DFT results

According to PBEsol, neutral gallium on the indium site ($\mathrm{Ga_{In}}$) (site 1 of 3) in Ga$_4$In$_3$PAs$_6$ (space group No. 160) (42-atom cell, from the pure elements) (remark: doubtful: it relaxed to a cell whose proportions differ from the given one's by over 8%) has a formation enthalpy of -0.42 eV.

According to HISS, the (110) surface of MgY2F8 (space group C2/m) (11.0 Å film) has a conduction band minimum below the vacuum level of 1.12 eV.

At the SevenNet-l3i5 (machine-learned potential) level, NbTa$_{10}$ (space group No. 12) shows a formation energy of 0.00 eV atom⁻¹.

At the r2SCAN level, AlN (space group P42/mnm) shows a cell parameter a of 5.282 Å, a c lattice constant of 3.098 Å, a ρ of 3.150 g cm⁻³, an avg. NN distance r$_{NN}$ of 1.862 Å and an avg. distance from Al to its 4 NNs of 1.886 Å. As measured, AlN (hexagonal, P63mc) has a density of 3.26 g/cm³ (theoretical).

At the HSE06 level, a (11-20)-oriented surface of BiCsSTe (space group No. 160) (6.5 Å film) shows a γ$_{surf}$ of 0.22 J/m².

At the SCAN+rVV10 level, a neutral vacancy on the yttrium sublattice ($\mathrm{V_{Y}}$) in YMg$_4$Sr$_3$ (space group No. 123) (32-atom cell) shows a DOS near E$_F$ (about ±0.4 eV) of 0.892 states/eV per atom.

According to r2SCAN, a (010)-oriented surface of SnTl$_2$HgI$_4$ (space group No. 12) (11.6 Å film) has a theoretical minimum direct energy gap of 1.901 eV.

According to r2SCAN, a neutral interstitial xenon atom ($\mathrm{Xe_{i}}$) in Ga$_4$AuSr$_2$Ge$_3$ (space group No. 115) (40-atom cell, from the pure elements) (remark: doubtful) has a formation enthalpy of 6.21 eV.

At the HSE12s level, a (100)-oriented surface of α-Mg$_2$C$_3$ (15.8 Å film) shows a theoretical minimum direct energy gap of 2.189 eV.

At the LDA level, a neutral vacancy on the vanadium sublattice ($\mathrm{v_{V}}$) in V$_2$Zr$_3$Ge$_3$ (space group No. 193) (32-atom cell, from the pure elements) (remark: doubtful: it includes the strain energy of another functional's geometry) shows a formation enthalpy of 2.21 eV.

According to HSE06, a neutral vacancy on the indium sublattice ($\mathrm{V_{In}}$) in InLa$_3$O$_3$ (space group No. 12) (28-atom cell) (remark: doubtful) has a DOS near E$_F$ (about ±0.4 eV) of 0.161 states/eV per atom.

According to PET-OMAD-S (machine-learned potential), magnesium at the bismuth position ($\mathrm{Mg_{Bi}}$) in BiCu$_2$LaO$_2$Te$_2$ (space group No. 99) (1 in 4) has a ΔE$_{sub}$ of -2.33 eV.